Simulation summary

Compound; Symmetry; Functional; Result
IrK₂O₄Rb₂; C2/m, monoclinic; r²SCAN shifted to the HSE06 gap; "refractive index at long wavelengths 1.86; electronic permittivity 3.44; refractive index at 589 nm 1.94; birefringence at long wavelengths 0.279; birefringence at 589 nm 0.350; onset of direct absorption at 1 per μm 2.42 eV"
H₃KO₆Se₂; P2₁/c, monoclinic; r²SCAN+rVV10 shifted to the HSE06 gap; "refractive index at long wavelengths 1.72; electronic permittivity 2.97; refractive index at 589 nm 1.75; birefringence at long wavelengths 0.060; birefringence at 589 nm 0.065; Abbe number 42"
ordered Ga₀.₅Al₀.₅VO₃; R3, rhombohedral; r²SCAN+U shifted to the HSE06 gap; "refractive index at long wavelengths 2.04; electronic permittivity 4.18; refractive index at 589 nm 2.11; birefringence at long wavelengths 0.031; birefringence at 589 nm 0.036; Abbe number 17"
Y5CoTe4; I4/m; r²SCAN+rVV10 shifted to the HSE06 gap; "refractive index at long wavelengths 3.94; electronic permittivity 15.6; refractive index at 589 nm 3.44; birefringence at long wavelengths 0.379; birefringence at 589 nm 0.243; onset of direct absorption at 1 per μm 0.59 eV"